First-principles data

Within B3LYP-D4/C-PCM, the second transition state in the aqueous oxidation of the Ge-Si bond of Ge(OSiH3)2(SiH3)-SiH3 (a cluster model of SiGe under its native oxide) by peracetic acid (3 further explicit waters, etchant at 1 mol/L, multistep oxidation; at this point: Si-O forms and Ge-O breaks) is found to have a length of the Ge–Si bond to the leaving group of 2.399 Å and a magnitude of the imaginary vibrational frequency of 79 cm^-1.
Within B3LYP-D4/C-PCM, the fourth transition state in the aqueous cleavage of the Ge-Si bond of GeHF2-SiH3 (a cluster model of SiGe) by F⁻ (3 further explicit waters, etchant at 1 mol/L, associative path; at this point: 2 H transfers) is found to have a length of the Ge–Si bond to the leaving group of 6.039 Å and a magnitude of the imaginary vibrational frequency of 615 cm^-1.
Within B3LYP-D4/C-PCM, the first intermediate for Ge-Si bond breaking with aqueous OH⁻ as the etching species (SiGe represented by the GeH(SiH3)F-SiH3 cluster) (3 further explicit waters, etchant at 1 mol/L, associative path; at this point: adduct) is found to have a length of the Ge–Si bond to the leaving group of 2.385 Å, a germanium–oxygen distance in the new bond of 1.939 Å and an angle of the new bond relative to the bond to the leaving group of 103 degrees.
the second transition state in the aqueous oxidation of the Ge-Si bond of Ge(SiH3)(OH)2-SiH3 (a cluster model of SiGe) by peracetic acid with HF (3 further explicit waters, etchant at 1 mol/L, its parts already together, multistep oxidation; at this point: Ge-O forms, Ge-Si breaks, O-O breaks and H transfer) was studied in B3LYP-D4/C-PCM, where its length of the Ge–Si bond to the leaving group equals 2.572 Å, its magnitude of the imaginary vibrational frequency equals 178 cm^-1, its r(Ge–O, forming) equals 2.662 Å and its attack angle relative to the bond to the leaving group equals 41 degrees.
the first transition state in the aqueous oxidation of the Ge-Si bond of GeH2(SiH3)-SiH3 (a cluster model of SiGe) by HO2⁻ (1 further explicit water, etchant at 1 mol/L, multistep oxidation; at this point: Si-O forms) was studied in B3LYP-D4/C-PCM, where its length of the Ge–Si bond to the leaving group equals 2.390 Å and its magnitude of the imaginary vibrational frequency equals 41 cm^-1.
the first transition state in the aqueous cleavage of the Ge-Si bond of GeH-Si at a corner of a ten-atom cage cut from silicon and capped with H, as on a (111) face, with Si elsewhere (a cluster model of SiGe) by water (3 further explicit waters, in pure water, direct path with no adduct; at this point: Ge-O forms and Ge-Si breaks) was studied in B3LYP-D4/C-PCM, where its length of the Ge–Si bond to the leaving group equals 3.036 Å, its magnitude of the imaginary vibrational frequency equals 73 cm^-1, its r(Ge–O, forming) equals 2.015 Å and its attack angle relative to the bond to the leaving group equals 78 degrees.
the first intermediate in the aqueous oxidation of the Ge-Si bond of Ge(SiH3)(OH)2-SiH3 (a cluster model of SiGe) by H2O2 with NH3 (3 further explicit waters, etchant at 1 mol/L, its parts already together, multistep oxidation; at this point: with the bond whole) was studied in B3LYP-D4/C-PCM, where its length of the Ge–Si bond to the leaving group equals 2.776 Å.
the second intermediate (Int2) for OH⁻ attack on GeH(SiH3)(OH)-SiH3 (a cluster representing SiGe) leading to Ge–Si bond rupture in water (3 further explicit waters, etchant at 1 mol/L, associative path; at this point: with the bond broken and a new group on the center) was studied in B3LYP-D4/C-PCM, where its length of the Ge–Si bond to the leaving group equals 4.107 Å.